At the SevenNet-l3i5 (machine-learned potential) level, a neutral Ta monovacancy (site 1 of 2) in ordered Ta₀.₆Nb₀.₄C in Immm, #71 (50-atom simulation cell, with respect to the elemental phases) shows a formation energy of 3.99 eV.